Calculations on Zr3PdAl3Si2 (space group P-62m) with HSE12s+SOC yield a near-Fermi-level density of states (DOS, window half-width ≈ 0.2 eV) of 0.529 states/eV per atom.
Calculations on SrPtAl2Si (space group I4mm) with rMS-RPBEl yield a near-Fermi-level density of states (DOS, window half-width ≈ 0.2 eV) of 0.356 states/eV per atom.
Calculations on Er2Ni2Sn (space group Immm) with HSE06 (remark: not the ground state) yield a near-Fermi-level density of states (DOS, window half-width ≈ 0.2 eV) of 0.392 states/eV per atom, a DOS spin polarization near E_F of 13.36 % and a largest single-site spin moment (m_max) of 3.031 μB.
Calculations on HfVInN (space group P-3m1) (on the lattice of HfTiInN) with r²SCAN+D3(BJ)-ATM yield a near-Fermi-level density of states (DOS, window half-width ≈ 0.2 eV) of 0.476 states/eV per atom.
With r2SCAN, we obtain for VMo2N3 (space group R32) a near-Fermi-level density of states (DOS, window half-width ≈ 0.2 eV) of 0.512 states/eV per atom, a Drude plasma energy ħω_p averaged over directions of 6.037 eV, a free-carrier plasma energy in the ab plane of 5.773 eV, a c-axis Drude plasma frequency of 6.534 eV, a product of resistivity and electron mean free path, averaged over directions of 6.915 10⁻¹⁶ Ω m² and a ρλ figure of merit for basal-plane transport of 7.497 10⁻¹⁶ Ω m².
With HSE06, we obtain for La2CdSi (space group Pmmm) a near-Fermi-level density of states (DOS, window half-width ≈ 0.2 eV) of 0.461 states/eV per atom.
With LDA, we obtain for L10 VIr (+3.6% shear strain between [110] and [001]) a near-Fermi-level density of states (DOS, window half-width ≈ 0.2 eV) of 1.106 states/eV per atom and a mean magnitude of the group velocity on the Fermi surface of 4.370 10⁵ m/s.
With PBEsol, we obtain for TaCuRhZn (space group I-4m2) a near-Fermi-level density of states (DOS, window half-width ≈ 0.2 eV) of 1.125 states/eV per atom, a mean magnitude of the group velocity on the Fermi surface of 1.428 10⁵ m/s, a c-axis Drude plasma frequency of 2.727 eV and a ρ × λ parallel to the c axis of 10.14 10⁻¹⁶ Ω m².
Calculations on InAl2P3 (space group Immm) (on the lattice of GaAl2P3) with PBEsol yield a near-Fermi-level density of states (DOS, window half-width ≈ 0.2 eV) of 0.399 states/eV per atom.
With r²SCAN-L, we obtain for TaIr2Ni (space group P4/mmm) a near-Fermi-level density of states (DOS, window half-width ≈ 0.2 eV) of 0.818 states/eV per atom and a mean magnitude of the group velocity on the Fermi surface of 2.796 10⁵ m/s.
With LDA, we obtain for V2AlC MAX phase (space group P6_3/mmc) (-1.5% biaxial strain in the (10-10) plane, other dimensions held) a near-Fermi-level density of states (DOS, window half-width ≈ 0.2 eV) of 0.541 states/eV per atom.
With r2SCAN, we obtain for Mg6AlGa (space group P4/mmm) a near-Fermi-level density of states (DOS, window half-width ≈ 0.2 eV) of 0.394 states/eV per atom.
Calculations on Y2AlC (space group R-3m) with optB86b-vdW yield a near-Fermi-level density of states (DOS, window half-width ≈ 0.2 eV) of 0.735 states/eV per atom and a mean magnitude of the group velocity on the Fermi surface of 2.991 10⁵ m/s.
Calculations on Ti2GeSi (space group Pmma) with LDA yield a near-Fermi-level density of states (DOS, window half-width ≈ 0.2 eV) of 0.569 states/eV per atom.
Calculations on CaLi2Zn2 (space group I4/mmm) with r2SCAN yield a near-Fermi-level density of states (DOS, window half-width ≈ 0.2 eV) of 0.449 states/eV per atom.
With HSE06, we obtain for CaTiZnGa (space group F-43m) (on the lattice of CaScZnGa) a near-Fermi-level density of states (DOS, window half-width ≈ 0.2 eV) of 0.513 states/eV per atom, a DOS spin polarization near E_F of 24.40 % and a largest single-site spin moment (m_max) of 1.530 μB.